RPBE//rev-vdW-DF2 run on TiCl2(ads) on TiSi2(111) (C54 phase, Si termination) with a precoverage of 13.2 Si/nm², simulation cell of 1.36 nm² in the surface plane (remark: the same calculation in rev-vdW-DF2 missed its lab check on clean surfaces; the search may have missed a lower arrangement of the layer) finished: reaction energy of formation from solid titanium, gaseous HCl and gaseous H2 = -3.22 eV
optB88-vdW//rev-vdW-DF2 run on CCH2CH2CCCHCHC adsorbed on the Ru(0001) surface (remark: the same calculation in rev-vdW-DF2 missed its lab check) finished: formation energy (reference species: CH4(g), H2(g)) = 6.83 eV
HSE06 run on interstitial F in amorphous InGaZnO4 of low density (5.53 g/cm³), at a site where it rests at charge -1 as a fluoride ion, with F bonded to Zn at 2.13 Å, In at 2.16 Å, In at 2.38 Å, Fermi level at the conduction band minimum, against ½F2 (remark: a learned potential made the glass; not checked against measurements; one site in one model) finished: formation energy in charge state -1 = -3.20 eV
r2SCAN run on CoSi2 (cobalt disilicide) [Fm-3m], neutral Si monovacancy (remark: not checked against measurements) finished: formation energy referenced to bulk Si = 2.34 eV
DD-PBE0 run on O interstitial in amorphous In-Ga-Zn-O (In:Ga:Zn = 2:3:1), at a site where it rests at charge 0 as a peroxide ion, with O bonded to Ga at 1.91 Å, In at 2.13 Å, and O bonded to Zn at 2.05 Å, In at 2.25 Å, In at 2.62 Å, Fermi level at the conduction band minimum, against ½O2 (remark: a learned potential made the glass; not checked against measurements, and a related check on crystals missed; a single hole may be bound too weakly; one site in one model) finished: formation energy in charge state -1 = -0.05 eV
HSE06 run on N-doped amorphous In-Ga-O (one N_O, In:Ga = 1:1), O site, pre-defect bonds to In of 2.05/2.06/2.09 Å, EF = EC, vs. ½N2 and ½O2 (remark: a learned potential made the glass; not checked against measurements, and a related check on crystals missed; one site in one model) finished: formation energy in charge state +1 = 4.97 eV, formation energy in charge state -1 = 4.22 eV
optB88-vdW//rev-vdW-DF2 run on CH2C(CH2)NCHCH on the Ni/Si-terminated NiSi(010) surface (b < a < c setting) (remark: the same calculation in rev-vdW-DF2 missed its lab check) finished: reaction energy to form it from the gases CH4, NH3 and H2 = 4.08 eV
rev-vdW-DF2 run on BHN(C(CH3)(NCH3))(CH3) on Rh(111) (remark: this method missed its lab check; some starts fell apart, so it may be short-lived) finished: formation energy referenced to gas-phase BH3, NH3, CH4 and H2 = 0.58 eV
optB88-vdW//rev-vdW-DF2 run on PH on CsCl-structured RuSi(110), mixed Ru/Si termination (remark: the same calculation in rev-vdW-DF2 missed its lab check) finished: formation energy (reference species: PH3(g), H2(g)) = -0.79 eV
r2SCAN+rVV10//rev-vdW-DF2 run on flake-C13 adsorbed on Ir(211), flake-C13: three fused rings of six bare carbon atoms, around one that they share (remark: the same calculation in rev-vdW-DF2 missed its lab check) finished: formation energy (reference species: CH4(g), H2(g)) = 22.41 eV
rev-vdW-DF2 run on CH3N adsorbed on the Cu(111) surface (remark: this method missed its lab check) finished: reaction energy to form it from the gases CH4, NH3 and H2 = 1.54 eV
RPBE//rev-vdW-DF2 run on CHCHCHCHCHCH2CHC on Al-terminated θ-CuAl2(001) (remark: the same calculation in rev-vdW-DF2 missed its lab check) finished: formation energy (reference species: CH4(g), H2(g)) = 10.46 eV
optB88-vdW//rev-vdW-DF2 run on Ti(CH3NCH2)(N(CH3)2)2Cp adsorbed on Si-terminated TiSi(210) (axes b < c < a) (remark: the same calculation in rev-vdW-DF2 missed its lab check; some starts fell apart, so it may be short-lived) finished: formation energy ΔEf with respect to solid titanium and gaseous CH4, NH3 and H2 = 8.22 eV
optB88-vdW//rev-vdW-DF2 run on SiH2Cl on Si-terminated tetragonal MoSi2(112) (remark: the same calculation in rev-vdW-DF2 missed its lab check; some starts fell apart, so it may be short-lived) finished: reaction energy to form it from the gases SiH4, HCl and H2 = -1.73 eV
r2SCAN run on interstitial O2 molecule in amorphous In-Ga-Zn oxide (In:Ga:Zn = 2:1:2), EF at CBM, vs. O2(g), site bordering a void, molecular O2 with S = 1 for q = 0, one O without metal bonds, the other with O–Zn bond length 2.44 Å (remark: a learned potential made the glass; not checked against measurements, and a related check on crystals missed; without dispersion; one site in one model; includes a lasting rearrangement of the glass) finished: formation energy in charge state -1 = 0.14 eV
optB88-vdW//rev-vdW-DF2 run on Ni(iPr-dad) adsorbed on Si-terminated NiSi2(111), iPr-dad: 1,4-diisopropyl-1,4-diazabutadiene (remark: the same calculation in rev-vdW-DF2 missed its lab check) finished: formation energy ΔEf with respect to solid nickel and gaseous CH4, NH3 and H2 = 5.49 eV
optB88-vdW//rev-vdW-DF2 run on CH3CHOH adsorbed on the Ni(111) surface (remark: the same calculation in rev-vdW-DF2 missed its lab check) finished: reaction energy to form it from the gases CH4, H2O and H2 = 1.56 eV
RPBE//rev-vdW-DF2 run on SiI adsorbed on Si-terminated PtSi(011) (axes b < a < c) (remark: the same calculation in rev-vdW-DF2 missed its lab check; some starts fell apart, so it may be short-lived) finished: reaction energy to form it from the gases SiH4, HI and H2 = -0.72 eV
HISS run on near-interface H interstitial in the m-ZrO2(001)/a-SiO2 stack, 4.7 Å into the monoclinic ZrO2 from interface 1, bonded to 1 O at charge +1, bonded to 3 Zr at charge -1, Fermi level at the VBM of monoclinic ZrO2, against H2 molecules (remark: one site in one model; the H stays a proton, with its electrons on the stack's own atoms; not checked against measurements) finished: defect formation energy in charge state 0 = 2.34 eV
DD-PBE0 run on F on O's site in amorphous In-Ga-Zn oxide (In:Ga:Zn = 5:1:6), at an O site originally bonded to Ga at 1.90 Å, Zn at 1.97 Å, In at 2.11 Å, Zn at 2.12 Å, Fermi level at the conduction band minimum, against ½F2 and ½O2 (remark: a learned potential made the glass; not checked against measurements; one site in one model; includes a lasting rearrangement of the glass) finished: formation energy in charge state -1 = 0.83 eV
HSE06 run on O-site F dopant in a-Ga2O3, O site, pre-defect bonds to Ga of 1.83/1.91/1.92 Å, EF = EC, vs. ½F2 and ½O2 (remark: a learned potential made the glass; not checked against measurements; one site in one model) finished: formation energy in charge state +1 = 0.75 eV
DD-PBE0 run on an interstitial O2 molecule in amorphous In-Zn oxide (In:Zn = 1:3), at a site beside a void where it rests at charge 0 as a triplet O2 molecule, with O bonded to no metal, and O bonded to Zn at 2.30 Å, Fermi level at the conduction band minimum, against O2 gas (remark: a learned potential made the glass; not checked against measurements, and a related check on crystals missed; without dispersion; one site in one model) finished: formation energy in charge state 0 = 1.53 eV, formation energy in charge state -1 = 0.64 eV, formation energy in charge state -2 = 0.01 eV
r2SCAN+rVV10//rev-vdW-DF2 run on CH3CHCHC adsorbed on Si-terminated ZrSi2(021) (axes c < a < b) (remark: the same calculation in rev-vdW-DF2 missed its lab check) finished: formation energy (reference species: CH4(g), H2(g)) = 3.85 eV
r2SCAN+rVV10//rev-vdW-DF2 run on CH2NH2 adsorbed on the W(110) surface (remark: the same calculation in rev-vdW-DF2 missed its lab check) finished: reaction energy to form it from the gases CH4, NH3 and H2 = -0.31 eV